DFT results

At the RPBE//r2SCAN+rVV10 level, the reaction SiMe2(NMe2)2 → C6H17N2Si* + H* (by C-H scission; SiMe2(NMe2)2 = bis(dimethylamino)dimethylsilane) on clean Cu(111) surface (0.88 nm² cell) (remark: not checked against measurements) shows a reaction energy (from the separated reactants to the adsorbed products, with the surface annealed) of 1.73 eV. According to RPBE//rev-vdW-DF2, the reaction SiF2CH3* → SiFCH3* + F* on Mo(110) (remark: not checked against measurements) has a reaction energy (each species adsorbed separately) of 0.33 eV.